Simulation summary

* O dangling bond (backed by two Al) near the interface of amorphous Al2O3 on monolayer MoS2, 1.2 angstroms inside the Al2O3 (amorphous) from interface 1: HSE06+D3(BJ) (remark: one site in one model; a metastable level; this method missed its lab check; includes rebonding) vertical level above valence band of monolayer MoS2 (charge 0 to -1) 1.90 eV, reorganization energy in the final charge state, q = 0 → -1 1.59 eV, configuration-coordinate difference ΔQ between the 0 and -1 charge states 13.0 amu^½ Å
* V_S near the interface of amorphous HfO2 deposited on monolayer MoS2, 1.5 Å inside the 1L-MoS2 from interface 2, site with 3 bonds to Mo: HSE06+D3(BJ) (remark: one site in one model; a broken-symmetry spin state; this method missed its lab check) vertical level above valence band of monolayer MoS2 (charge 0 to -1) 1.69 eV, reorganization energy in the final charge state, q = 0 → -1 0.24 eV, vertical level above valence band of monolayer MoS2 (charge -1 to 0) 1.23 eV, reorganization energy in the final charge state, q = -1 → 0 0.22 eV, configuration-coordinate difference ΔQ between the 0 and -1 charge states 6.0 amu^½ Å